Within MACE-MPA-0 (machine-learned potential), Sr3CoRh2Ir3Ge6 (F222) is found to have a v$_t$ (polycrystal) of 2.295 km s⁻¹ and a Debye temperature from elastic constants of 282.1 K.

a HfMo$_2$Nb$_6$(100) slab (C2/m) (9.8 Å slab) was studied in HISS, where its N(E) within ~0.2 eV of E$_F$ equals 0.867 states/eV per atom.